According to DFT (PBE), ordered Sn₀.₅Si₀.₅O₂ [C2, no. 5] (biaxially strained by +2.4% in the (010) plane, cell otherwise fixed) has a conduction-band effective mass of 0.64 m₀.
According to GFN1-xTB (tight binding), h-boron nitride [P6₃/mmc, no. 194] (uniaxial [112̄0] strain of -2.4%) has a conduction-band effective mass of 0.71 m₀.
According to r2SCAN meta-GGA, yttrium orthoaluminate [R3m, no. 160] has a conduction-band effective mass of 0.55 m₀.
At the PBE+D3(BJ) level, copper aluminum oxide [R3m, no. 160] (at 4.5 GPa) shows a conduction-band effective mass of 0.45 m₀.